Calculated properties

compound; space group; functional; result
Ti₂CoAs; P2₁/m, No. 11; r2SCAN; C25 0.2 GPa
V₁₄MoAl; P4/mmm, No. 123; r2SCAN; C13 92.5 GPa
Ti₄Mn₃Al; P4/mmm, No. 123; r2SCAN; C44 68.1 GPa
LaCuBi₂; P4/nmm, No. 129; r2SCAN+rVV10; C44 13.8 GPa
AgCu₂F₄; C2/c, No. 15; r2SCAN; C46 -0.9 GPa
ScTi2ZnN; P4/mmm; r2SCAN; C66 86.5 GPa